| crystal | symmetry | case | functional | energy relative to the unstrained structure [meV atom⁻¹] | mean in-plane stress σ∥ (positive = tensile) [GPa] |
|---|---|---|---|---|---|
| In3GaTeS3 | Pm | +1% biaxial strain in the (001) plane | r2SCAN | 0.616 | 0.447 |
| zinc selenide | P4_2/mnm | +1.5% biaxial strain in the (100) plane, other dimensions held | MACE-MPA-0 (machine-learned potential) | 4.079 | 1.699 |